Computed values

formula, space group, system, theory, remark, result
Bi2W2O9, "Pbcn, orthorhombic", "missing bismuth atom (v(Bi)), in the growth that favours it most", r2SCAN with HSE06 band edges, further charges may be stable, formation energy with Fermi level at valence band top (charge +3) 1.46 eV; formation energy with Fermi level at valence band top (charge +2) 2.02 eV; formation energy with Fermi level at valence band top (charge +1) 2.92 eV; formation energy with Fermi level at valence band top (charge 0) 4.60 eV; formation energy with Fermi level at valence band top (charge -1) 6.20 eV; formation energy with Fermi level at valence band top (charge -3) 8.08 eV
Bi2MgSe4, "R-3m, rhombohedral", "nitrogen-for-selenium substitution (N(Se)), site 6c at 0 0 0.13", r2SCAN+rVV10 with HSE06 band edges, -, transition level above valence band (0/-1) 0.01 eV; transition level below conduction band (0/-1) 1.19 eV
zinc blende ZnTe, -, "arsenic diffusing interstitially, 1- charge state", RPA+ on HSE06's orbitals, this method missed its lab check, migration barrier (in all three dimensions) 0.40 eV
CaV2O4, "Fddd, orthorhombic", "(0 0 1) facet, a half layer of Ca termination above 2 O, from the bulk band edges", r2SCAN+U, -, ionization energy 3.78 eV
B19 WIr, -, "(1 0 1) facet, W termination above Ir", r2SCAN, -, tensile surface stress averaged over directions 1.3 N/m
PtSiSb, "Pbca, orthorhombic", "missing platinum atom (v(Pt)), in the growth that favours it most", r2SCAN with HSE06 band edges, -, formation energy with Fermi level in mid gap 2.82 eV
SrSnO3, "Imma, orthorhombic", "fluorine-for-oxygen substitution (F(O)), site 4e at 0 0.25 0.93", r2SCAN with HSE06 band edges, "further charges may be stable; The perfect crystal gains by a distortion that a defect or a carrier set off in another calculation, so it is probably unstable at 0 K, and these numbers are for the undistorted form", transition level above valence band (+1/0) 3.45 eV; transition level below conduction band (+1/0) 0.02 eV
Sr3Pt2In2, "Pbcm, orthorhombic", "pair of In_Pt and Pt_In antisite defects, charge: 0", r2SCAN, -, energy to exchange two nearby atoms 0.69 eV
HfWSi, "Pnma, orthorhombic", "(1 0 1) facet, HfSi termination above Hf", r2SCAN, -, outer atoms move out from slab middle (Hf) -0.18 Å; outer atoms move out from slab middle (Si) 0.03 Å
alpha′-Ga2S3, "Cc, monoclinic", "phosphorus-for-sulfur substitution (P(S)), site 4a at 0.36 0.41 0.12", HSE06, -, transition level above valence band (+1/0) 0.29 eV; transition level below conduction band (+1/0) 2.65 eV; transition level above valence band (0/-1) 0.82 eV; transition level below conduction band (0/-1) 2.13 eV
BaCdSb2, "I4/mmm, tetragonal", "(1 0 5) facet, a half layer of Sb termination above Cd", r2SCAN+rVV10, -, outer atoms move out from slab middle (Sb) -0.17 Å
alpha-CaF2, -, complex formed by a sodium-for-calcium substitution and a sodium-for-calcium substitution (Na(Ca)–Na(Ca)), r2SCAN, -, transition level above valence band (0/-1) 0.29 eV; transition level above valence band (-1/-2) 1.10 eV
Ca5Si2N6, "C2/m, monoclinic", interstitial hydrogen atom (H(i)), HSE06, -, transition level above valence band (+1/-1) 2.06 eV; transition level below conduction band (+1/-1) 1.66 eV
ZnTi(BO3)2, "P21/c, monoclinic", "titanium on the zinc site (Ti(Zn)), in the growth that favours it most", r2SCAN with HSE06 band edges, further charges may be stable, formation energy with Fermi level in mid gap -2.14 eV
CaIrO4, "P21, monoclinic", "(0 0 1) facet, Ca termination above 2 O", r2SCAN, -, outer atoms move out from slab middle (Ca) -0.32 Å
MgZnO2, Pna21, "(100) surface, ending in MgZnO2 over MgZnO2, from the bulk band edges", HSE06, -, electron affinity 2.99 eV
SrIr, "R-3m, rhombohedral", -, r2SCAN+rVV10, -, "sizes of spin moments (with spin-orbit coupling, Ir) 0.54 μB"
WAl4, Cm, "(010) surface, ending in Al over 2 Al and, on the other side, ending in W over Al", r2SCAN, -, mean surface energy 1.61 J/m²; mean tensile surface stress averaged over directions 1.6 N/m
NaCaMn2(HPO4)2(PO4), "C2/c, monoclinic", "(0 1 0) facet, a half layer of H4O4 termination above Na, from the bulk band edges", HSE06, -, ionization energy 6.57 eV
CaPtCuSi2, "I-4m2, tetragonal", "(0 0 1) facet, a half layer of Ca termination above Si", r2SCAN, -, mean surface energy 1.46 J/m²; mean tensile surface stress averaged over directions 0.3 N/m
FeCo6Al5, Cmmm, "(001) surface, ending in 3 Al over 3 Co", r2SCAN, -, work function 3.70 eV
sulvanite-type Cu3TaTe4, -, "(1 1 0) facet, a half layer of Cu2Te2 termination above CuTaTe2", r2SCAN+rVV10, -, surface energy 0.71 J/m2
YMoC2, "Pnma, orthorhombic", "neutral missing molybdenum atom (v(Mo)), Mo-rich", r2SCAN, -, formation energy 2.61 eV
Rb2WBr6, "C2/m, monoclinic", "(2 0 -1) facet, RbBr3 termination above W, from the bulk band edges", r2SCAN+U+rVV10, -, electron affinity 4.61 eV